Calculated properties

Ag$_{2}$CdSiSe$_{4}$ in I$\bar{4}$2m was studied in r²SCAN with spin–orbit coupling (remark: The undoped crystal's own electrons and holes change the coefficient by 10 μV/K or more up to 10¹⁹ per cm³ at 900 K, and the second set's often at heavier doping and lower temperature too. Those values hang on the gap, and on giving electrons and holes the same relaxation time. r2SCAN usually makes a gap too narrow. HSE06 gives these bands a gap of 1.40 eV), where its undoped electrical conductivity over relaxation time at 600 K equals 0.0024 ×10¹⁸ per Ω m s and its undoped electrical conductivity over relaxation time at 900 K equals 0.060 ×10¹⁸ per Ω m s. N-type conduction in DyBi$_{2}$O$_{4}$I in P4/mmm was studied in r²SCAN with spin–orbit coupling, where its S at carrier concentration 1e+18 cm⁻³ and T = 900 K equals -476 uV/K, its S at carrier concentration 1e+19 cm⁻³ and T = 900 K equals -281 uV/K and its S at carrier concentration 1e+20 cm⁻³ and T = 900 K equals -112 uV/K. Within r²SCAN+U, MgCrV(PO$_{4}$)$_{2}$F$_{2}$ in P$\bar{1}$ (temperature: 300 K) is found to have a phonon frequency below which 50% of the heat is carried of 100 1/cm and a phonon frequency below which 90% of the heat is carried of 253 1/cm. Within r2SCAN meta-GGA, Nb$_{2}$NiRuSn$_{2}$ in I$\bar{4}$2d (temperature: 300 K) is found to have a lattice heat conductivity of 13 W/(m·K), an isotopically pure lattice thermal conductivity of 13 W/(m·K), a polycrystalline lattice thermal conductivity (100 nm grain size) of 7.4 W/(m·K), a thermal diffusivity α (lattice only) of 6.3 mm²/s, a volumetric heat capacity at constant volume of 2.07 MJ/(m³ K) and a heat-capacity-weighted anharmonic linewidth (% of frequency) of 0.58. double perovskite Sr$_{2}$ErRuO$_{6}$ was studied in HSE06 hybrid DFT, where its ε$_{∞}$ equals 4.81, its refractive index equals 2.19, its optical birefringence equals 0.017, its normal-incidence reflectance below the band gap equals 0.140 and its electronic polarizability α$_{e}$ equals 18.0 Å³ per formula unit. BaAg$_{2}$HfSe$_{4}$ in I222 was studied in r²SCAN and r²SCAN+rVV10, where its maximum Pockels coefficient r$_{max}$ equals 5.58 pm/V, its maximum electro-optic figure of merit n³r equals 99.5 pm/V and its maximum n³r/ε with ε along the applied field equals 7.64 pm/V. Within r²SCAN+U, MnNbO$_{4}$ in C2/m (temperature: 300 K) is found to have a cubic-to-harmonic force ratio in percent at classical thermal displacements of 15, a percentage contribution of four-phonon processes to the scattering of heat-carrying phonons of 5 and a wave-like tunneling share of κ$_{L}$ in percent of 6. K$_{2}$TiF$_{5}$ in Pnma was studied in r²SCAN+U, where its one-dimensional r.m.s. amplitude of vibration of potassium atoms at 0 K equals 0.063 angstrom, its one-dimensional r.m.s. amplitude of vibration of titanium atoms at 0 K equals 0.043 angstrom and its one-dimensional r.m.s. amplitude of vibration of fluorine atoms at 0 K equals 0.071 angstrom. Ba$_{3}$Mo$_{2}$O$_{8}$ in C2 was studied in r²SCAN+U, where its relative change in cell parameter a (%) for a relative volume change of 1% equals 0.48, its percentage b-axis strain at 1% volumetric strain equals 0.34 and its per cent change in c-axis length for a unit-cell volume change of 1 per cent equals 0.19. karrooite (MgTi2O5) in Cmcm was studied in r2SCAN meta-GGA, where its largest phonon frequency in the Brillouin zone equals 904 1/cm, its frequency of the uppermost LO branch as q → 0 equals 904 1/cm, its DOS-weighted average phonon frequency ω$_{av}$ equals 400 1/cm, its θ$_{D}$ (from mean phonon frequency) equals 766 K, its largest phonon band gap equals 0 1/cm and its zero-point energy (ZPE) equals 74.3 meV/atom. Cr3BO6 in Pnma was studied in r²SCAN+U, where its E$_{hull}$ equals 21 meV/atom and its ρ equals 4.74 g/cm³. AgCuIn$_{2}$Te$_{2}$Se$_{2}$ in C2 was studied in r²SCAN+rVV10, where its mean Ag on-site force constant equals 52 N/m, its mean Cu on-site force constant equals 60 N/m, its mean In on-site force constant equals 121 N/m, its mean Te on-site force constant equals 121 N/m and its mean Se on-site force constant equals 115 N/m. Within PBEsol with spin–orbit coupling, HfCuGe in I4/mmm is found to have a plasma frequency of 4.2 eV, an rms Fermi velocity of 0.65 ×10⁶ m/s, a N(E$_{F}$) for both spins of 0.26 per eV per atom, an electron–phonon coupling constant λ of 0.18, a transport electron-phonon coupling constant of 0.19 and a λ$_{tr}$-weighted median phonon energy of 16 meV. Within r2SCAN meta-GGA, ScNiGe in Pnma is found to have a ħω_ph at 50% of cumulative ρ(77 K) of 15 meV. CuBS2 in P21 was studied in r2SCAN meta-GGA (remark: without LO-TO splitting), where its highest phonon wavenumber at q = 0 (without LO–TO splitting) equals 894 1/cm. LuMoO$_{4}$ in C2/c (temperature: 600 K) was studied in r²SCAN+U, where its phonon thermal conductivity in the a direction inside one 100 nm grain equals 2.9 W/(m·K), its b-axis κ$_{ph}$ within one 100 nm crystallite equals 2.2 W/(m·K) and its single-grain lattice thermal conductivity κ$_{l}$ (c axis, 100 nm grain) equals 2.8 W/(m·K).